First-principles data

crystal & space group & case & theory & remark & result & expt. \\
\hline
litharge (PbO) & - & free-standing 2D crystal, 1 layer & r2SCAN+rVV10 & - & electron affinity (EA) 1.8 eV & - \\
Mg$_3$Cs$_3$BrCl$_8$ & #8 & - & PBEsol & - & hole conductivity effective mass (directional harmonic mean) 1.469 mₑ; CsMgCl$_3$–CsMgBr$_3$ mixing energy (R$\bar{3}$m endmembers as reference) 1.600 meV/atom & - \\
monoclinic Ag$_2$CO$_3$(001) surface & - & 15.0 Å film & PBE & - & electron affinity (EA) 5.3 eV & - \\
In$_2$BAlN$_4$ & #82 & - & PBEsol & - & calculated direct gap E$_g$,dir 1.489 eV & - \\
ScLa$_3$ & #194 & - & LDA & - & average volume per atom 30 Å³/atom & - \\
SnSi$_2$Ge$_3$ & #8 & - & PET-OMat-S (machine-learned potential) & - & average volume per atom 24 Å³/atom & - \\
PtAg & #123 & - & LDA & doubtful & D(E) averaged from about 0.4 eV below to about 0.4 eV above E$_F$ 0.656 states/eV per atom & - \\
Al$_2$Zr$_5$C$_3$ & #166 & neutral aluminum antisite on the zirconium site (AlZr) (site 2 of 3), 30-atom cell, from the pure elements & PET-OMat-S (machine-learned potential) & - & E$_{form}$ 2.0 eV & - \\
Ga$_2$InSc$_3$N$_6$ & #10 & - & r²SCAN & - & CBM effective mass 0.35 mₑ & - \\
Sb2SeSI2 & Pmc21 & - & GLLB-SC & - & calculated energy band gap 2.3 eV & - \\
ZrSi$_2$(001) surface & #63 & 9.1 Å film & r²SCAN & - & E$_{vac}$ − E$_F$ 4.4 eV & ZrSi2 (Cmcm): work function 3.95 eV \\
AlBNSb & #156 & - & vdW-DF-cx & - & D(E) averaged from about 0.2 eV below to about 0.2 eV above E$_F$ 0.095 states/eV per atom & - \\
YLaSiGeO7 & P1 & - & r²SCAN & doubtful & hole conductivity effective mass (directional harmonic mean) 2.995 mₑ & - \\
rock-salt LiCl & Fm-3m & (001) surface, 12.7 Å film & PBE & - & calculated energy band gap 6.0 eV & bulk LiCl (NaCl structure, Fm-3m): band gap 9.4 eV \\
Zn$_6$S$_5$Se & #156 & neutral zinc monovacancy (VZn) (site 2 of 6), 36-atom cell, from the pure elements & PBEsol & - & E$_{form}$ 3.1 eV & - \\
Bi$_2$NiPtY$_2$ & #160 & silver dopant on a nickel site (AgNi), 1 in 4 & PET-OMat-S (machine-learned potential) & - & substitution energy 0.7 eV & - \\